compound  symmetry  theory  result
GaAlRb2Se3S  P1  DFT-r2SCAN  average distance from Ga to its 4 nearest neighbors 2.385 Å
Ga3AlZnPd3Sr2  Cm  DFT-r2SCAN  average distance from Ga to its 4 nearest neighbors 2.565 Å; average distance from Al to its 4 nearest neighbors 2.545 Å
Ga3AlIn2P6  Cm  DFT-r2SCAN  average distance from Ga to its 4 nearest neighbors 2.444 Å; average distance from Al to its 4 nearest neighbors 2.434 Å
GaAl3Se6  Cm  DFT-HSE06  average distance from Ga to its 4 nearest neighbors 2.434 Å; average distance from Al to its 4 nearest neighbors 2.409 Å